Within PET-MAD-S 1.6+D3(BJ) (machine-learned potential), tetragonal ordered Mg0.4Hg0.2Zn0.4Te (space group I-4m2) is found to have a formation energy from the elements of -0.7 eV/atom.
Within PET-OMat-S (machine-learned potential), tetragonal Y3PdZn2 (space group P4/mmm) (remark: without LO-TO splitting) is found to have a highest Γ-point phonon frequency of 163 cm⁻¹.